a learned potential run on amorphous Al₀.₄₀₅Mg₀.₃₆Si₀.₁₃₅Ti₀.₁O₁.₄₃₈ finished: mass density = 2.877 g cm⁻³, number density (ρN) = 82.40 atoms/nm³, mean cation coordination number = 4.531
r²SCAN+rVV10 run on amorphous Al69Ba31 oxide (remark: a learned potential made the glass) finished: mass density = 3.895 g cm⁻³, elastic modulus = 72.2 GPa, mean cation coordination number = 5.02, average bond length d_avg = 2.225 Å, E_form = -3.26 eV per atom
r²SCAN run on amorphous Fe68Co22B5P5 (remark: a learned potential made the glass) finished: mass density = 7.660 g cm⁻³, average number of nearest neighbors per atom = 12.5, average bond length d_avg = 2.542 Å, E_form = 0.0270 eV per atom
a learned potential run on amorphous Ge₀.₂₉S₀.₇₁ finished: mass density = 2.361 g cm⁻³, number density (ρN) = 32.44 atoms/nm³, average number of nearest neighbors per atom = 2.587
a learned potential run on amorphous LaSiOxNy (La:Si = 50:50, O:N = 84:16) finished: mass density = 4.723 g cm⁻³, number density (ρN) = 68.46 atoms/nm³, mean cation coordination number = 5.663
r²SCAN+rVV10 run on amorphous Zr₀.₄₉Bi₀.₄₆Al₀.₀₅O₁.₇₄₅ (remark: a learned potential made the glass) finished: mass density = 6.993 g cm⁻³, elastic modulus = 90.0 GPa, mean cation coordination number = 5.78, average bond length d_avg = 2.194 Å, E_form = -2.64 eV per atom
r²SCAN run on amorphous W₀.₆₉Si₀.₀₉B₀.₂₂ (remark: a learned potential made the glass) finished: mass density = 15.99 g cm⁻³, average number of nearest neighbors per atom = 11.9, average bond length d_avg = 2.697 Å, E_form = 0.108 eV per atom
r²SCAN+rVV10 run on amorphous SiBLaOxNy (Si:B:La = 74:15:11, O:N = 92:8) (remark: a learned potential made the glass) finished: mass density = 2.794 g cm⁻³, elastic modulus = 70.9 GPa, mean cation coordination number = 4.10, average bond length d_avg = 1.754 Å, E_form = -2.81 eV per atom
r²SCAN+rVV10 run on amorphous Ge₀.₁₇Te₀.₂₈Se₀.₅₅ (remark: a learned potential made the glass) finished: mass density = 4.664 g cm⁻³, elastic modulus = 16.0 GPa, average number of nearest neighbors per atom = 2.37, average bond length d_avg = 2.482 Å, E_form = -0.0599 eV per atom
r²SCAN+rVV10 run on amorphous Si90Sr10 oxynitride with 6% N (remark: a learned potential made the glass) finished: mass density = 2.617 g cm⁻³, elastic modulus = 78.1 GPa, mean cation coordination number = 4.25, average bond length d_avg = 1.779 Å, E_form = -2.88 eV per atom
r²SCAN run on amorphous Ca70Zr20Cu10 (remark: a learned potential made the glass) finished: mass density = 2.446 g cm⁻³, average number of nearest neighbors per atom = 12.1, average bond length d_avg = 3.666 Å, E_form = 0.129 eV per atom
r²SCAN+rVV10 run on amorphous Ti₀.₄₆Hf₀.₂₅Zr₀.₂₄Al₀.₀₅O₁.₉₇₅ (remark: a learned potential made the glass) finished: mass density = 5.785 g cm⁻³, elastic modulus = 121 GPa, mean cation coordination number = 6.00, average bond length d_avg = 2.034 Å, E_form = -3.49 eV per atom